Computed values

Crystal; Space group; Method; Enthalpy of formation [eV/atom]
Ga2TaTe5; No. 11; r2SCAN+rVV10; -0.35